According to r2SCAN, Ca2Rh2As (space group Fdd2, no. 43) has a Drude plasma frequency of 2.02 eV, a square root of the mean-square Fermi velocity of 3.25 ×10⁵ m/s, a product of resistivity and mean free path of 42.8 ×10⁻¹⁶ Ω m², a minimum plasma energy ħω_p of 1.72 eV, a largest principal value of ωp of 2.44 eV and a resistivity–mean free path product along the best axis of 30.1 ×10⁻¹⁶ Ω m².

At the r2SCAN level, CaCeCu2Ge2 (space group P-3m1) shows a N(EF) of 0.35 per eV per atom.

According to r2SCAN, Ca2PtAu (space group P21/m) has an average volume of calcium atoms by Bader partitioning of 14.1 Å³, an average volume of platinum atoms by Bader partitioning of 34.4 Å³ and an average volume of gold atoms by Bader partitioning of 33.0 Å³.

According to r2SCAN, Zr4IrGa (space group P4/mcc, no. 124) has a ⟨q_Bader⟩(Zr) of 0.97 e, a ⟨q_Bader⟩(Ir) of -2.26 e and a ⟨q_Bader⟩(Ga) of -1.60 e.

At the r2SCAN level, SrZnMnSe3 (space group Cmcm, no. 63) shows an E_above_hull of 86 meV atom⁻¹, an energy of cohesion of 3.65 eV atom⁻¹ and a calculated density of 5.19 g/cm^3.

According to r2SCAN+rVV10, UHf3Se8 (space group C2/m, no. 12) has a per-atom electron population of the occupied U(6d) states of 2.5, a per-atom electron population of the occupied U(5f) states of 2.9, an occupied U 5f band centre relative to EF of -1.07 eV, a per-atom electron population of the occupied Hf(5d) states of 2.6, a per-atom electron population of the occupied Se(4p) states of 4.4 and an occupied Se 4p band centre relative to EF of -3.13 eV.

At the r2SCAN level, RbNa2B6O10Cl (space group P212121) shows a per-atom electron population of the occupied Cl(3p) states of 5.8 and a Cl 3p-band center vs. VBM (occupied states) of -0.41 eV.

At the r2SCAN level, Mg2Sc3VS8 (space group R-3m, no. 166) shows a density-of-states mass of conduction electrons of 1.8 m_0, a Nc at 300 K of 6e+19 cm^-3, a gap to the next-higher conduction band in the same spin channel of 0.82 eV, an effective hole mass of 6.6 m_0, a valence band DOS mass of 6.6 m_0 and an effective density of states for holes at T = 300 K of 4.3e+20 cm^-3.